formula; space group; functional; result; measured
Mn2TiO4(OH)2; C2/m; r²SCAN+U; calculated density 4.13 g/cm³; -
WCoSn; No. 216; r2SCAN; "calculated density 11.92 g/cm³; decomposition energy ΔEd (compound minus competing phases) 391 meV/atom; cohesive energy Ec 4.93 eV atom⁻¹; electronic density of states at the Fermi level N(EF) 1.42 per eV per atom"; -
VMnRh₂; No. 225; r2SCAN; "calculated density 9.34 g/cm³; cohesive energy Ec 5.12 eV atom⁻¹; electronic density of states at the Fermi level N(EF) 0.715 per eV per atom"; -
CsFeGeO₄; No. 5; r²SCAN+U; calculated density 4.09 g/cm³; -
CsZn₂Sb₂; No. 139; r²SCAN+rVV10; "calculated density 5.68 g/cm³; decomposition energy ΔEd (compound minus competing phases) -16 meV/atom; cohesive energy Ec 2.30 eV atom⁻¹; electronic density of states at the Fermi level N(EF) 0.21 per eV per atom"; -
Cs₃PaO₄; No. 123; r2SCAN; "calculated density 5.78 g/cm³; decomposition energy ΔEd (compound minus competing phases) 12 meV/atom; cohesive energy Ec 5.01 eV atom⁻¹"; -
Zr₂Ti₆Ta; No. 156; r2SCAN; "calculated density 6.36 g/cm³; cohesive energy Ec 5.21 eV atom⁻¹; electronic density of states at the Fermi level N(EF) 0.90 per eV per atom"; -
TiTa₃S₈; No. 160; r²SCAN+rVV10; "calculated density 5.97 g/cm³; decomposition energy ΔEd (compound minus competing phases) 54 meV/atom; cohesive energy Ec 5.78 eV atom⁻¹; electronic density of states at the Fermi level N(EF) 0.36 per eV per atom"; -
Mn₂VGa; No. 225; PBE; "calculated density 7.79 g/cm³; decomposition energy ΔEd (compound minus competing phases) -11 meV/atom; cohesive energy Ec 4.16 eV atom⁻¹; electronic density of states at the Fermi level N(EF) 0.82 per eV per atom"; -
Cs₃Cu₈Se₆; No. 12; r2SCAN; "calculated density 5.99 g/cm³; decomposition energy ΔEd (compound minus competing phases) 17 meV/atom; cohesive energy Ec 3.41 eV atom⁻¹; electronic density of states at the Fermi level N(EF) 0.32 per eV per atom"; -
RuBe₂; No. 189; r2SCAN; "calculated density 6.26 g/cm³; decomposition energy ΔEd (compound minus competing phases) 449 meV/atom; cohesive energy Ec 4.61 eV atom⁻¹; electronic density of states at the Fermi level N(EF) 0.46 per eV per atom"; -
Au2Ga2Bi; P-3m1; r2SCAN; "calculated density 11.18 g/cm³; decomposition energy ΔEd (compound minus competing phases) 64 meV/atom; cohesive energy Ec 3.07 eV atom⁻¹; electronic density of states at the Fermi level N(EF) 0.36 per eV per atom"; -
KAcTi₂O₆; No. 160; r²SCAN+rVV10; "calculated density 6.28 g/cm³; decomposition energy ΔEd (compound minus competing phases) -2 meV/atom; cohesive energy Ec 6.57 eV atom⁻¹"; -
Sr₄MnO₅; No. 2; r²SCAN+U; "calculated density 4.71 g/cm³; decomposition energy ΔEd (compound minus competing phases) 112 meV/atom"; -
CdMnO₃; No. 148; r²SCAN+U; calculated density 6.34 g/cm³; -
NaCuFeF₆; No. 7; r²SCAN+U; "calculated density 3.91 g/cm³; decomposition energy ΔEd (compound minus competing phases) 22 meV/atom"; -
NaTi2VO6; Amm2; r2SCAN; "calculated density 3.60 g/cm³; decomposition energy ΔEd (compound minus competing phases) 42 meV/atom; cohesive energy Ec 6.15 eV atom⁻¹"; -
Rb2NaLiTe2; P-4m2; r²SCAN+rVV10; "calculated density 3.67 g/cm³; decomposition energy ΔEd (compound minus competing phases) 17 meV/atom; cohesive energy Ec 2.78 eV atom⁻¹"; -
SrHf(BO3)2; R-3; PBE; "calculated density 5.11 g/cm³; decomposition energy ΔEd (compound minus competing phases) -18 meV/atom; cohesive energy Ec 6.88 eV atom⁻¹"; -
RbAgHgTe₂; No. 156; HSEsol; "calculated density 6.48 g/cm³; decomposition energy ΔEd (compound minus competing phases) 24 meV/atom"; -
PbF4; P4/nbm; r²SCAN+rVV10; "calculated density 7.34 g/cm³; decomposition energy ΔEd (compound minus competing phases) 44 meV/atom; cohesive energy Ec 3.39 eV atom⁻¹"; PbF4 (I4/mmm): density = 6.7 g/cm³ (293 K), cohesive energy = 3.02 eV per atom (heats of formation)
Sc2NiB6; Pmma; PBE; "calculated density 4.26 g/cm³; decomposition energy ΔEd (compound minus competing phases) 17 meV/atom; cohesive energy Ec 6.25 eV atom⁻¹; electronic density of states at the Fermi level N(EF) 0.39 per eV per atom"; -
MgV₂H₇; No. 139; r2SCAN; "calculated density 3.45 g/cm³; decomposition energy ΔEd (compound minus competing phases) 62 meV/atom; cohesive energy Ec 2.93 eV atom⁻¹; electronic density of states at the Fermi level N(EF) 0.05 per eV per atom"; -
CsSrI₂Cl; No. 62; r²SCAN+rVV10; "calculated density 3.87 g/cm³; cohesive energy Ec 3.55 eV atom⁻¹"; -
WOsIr; Pnma; r2SCAN; "calculated density 21.45 g/cm³; decomposition energy ΔEd (compound minus competing phases) 84 meV/atom; cohesive energy Ec 7.90 eV atom⁻¹; electronic density of states at the Fermi level N(EF) 0.68 per eV per atom"; -
Ba2AlUO6; Fm-3m; r²SCAN+U; calculated density 7.56 g/cm³; -
ZrCo₄Si₂; No. 136; r2SCAN; "calculated density 7.19 g/cm³; decomposition energy ΔEd (compound minus competing phases) 53 meV/atom; cohesive energy Ec 5.33 eV atom⁻¹; electronic density of states at the Fermi level N(EF) 0.71 per eV per atom"; -
NaLi2AlH6; R-3; r2SCAN; "calculated density 1.22 g/cm³; decomposition energy ΔEd (compound minus competing phases) 31 meV/atom; cohesive energy Ec 2.48 eV atom⁻¹"; -
LiCaAs; P-62m; r²SCAN+rVV10; "calculated density 3.27 g/cm³; decomposition energy ΔEd (compound minus competing phases) 7 meV/atom; cohesive energy Ec 3.53 eV atom⁻¹"; -
Mn₃ReO₆; No. 146; r2SCAN; calculated density 6.74 g/cm³; -
YbZnSn; No. 186; r2SCAN; "calculated density 8.69 g/cm³; decomposition energy ΔEd (compound minus competing phases) -81 meV/atom; cohesive energy Ec 2.86 eV atom⁻¹; electronic density of states at the Fermi level N(EF) 0.30 per eV per atom"; -
ilmenite-type NiMnO₃; -; r2SCAN; "calculated density 5.77 g/cm³; cohesive energy Ec 5.03 eV atom⁻¹"; -